Calculated properties

At the level of a mean-field microkinetic model on RPBE//rev-vdW-DF2 (worse than guessing on published processes), thermal ALD of TaN on N-terminated ε-TaN(10-11) from TaBr5, then H2, then NH3 (doses: 10 Pa for 2 s then 100 Pa for 10 s then 100 Pa for 10 s, with 5 s purges) (remark: this model missed its lab check; the model lacks some of a nitride's states, so a lack of growth may be false; no growth of TaN; that may be false, as this functional puts deposition too far uphill; the amount may depend on the film's assumed reach) shows a net N loading per cycle at T = 400 °C of -0.12 atoms/nm² and a net Ta loading per cycle at T = 400 °C of -0.12 atoms/nm².